## Nb-doped In2O3 (Ia-3, 6.25% of In sites substituted, 1.9×10²¹ cm⁻³), neutral dopants periodically arranged on sites of symmetry 2 with 6-fold oxygen coordination, undoped lattice constants from r2SCAN, SOC omitted
TASK on r2SCAN geometries results
remark: not checked against measurements; another form is close in energy, and other methods may prefer it
shift of the valence band edge on doping (aligned at the host's cores): -0.123 eV
spectral weight kept by the valence band edge: 87 %
share of the valence band edge on Nb: 0.2 %
spin splitting of the valence band edge (minority minus majority): 0.009 eV
shift of the conduction band edge on doping (aligned at the host's cores): 0.029 eV
spectral weight kept by the conduction band edge: 96 %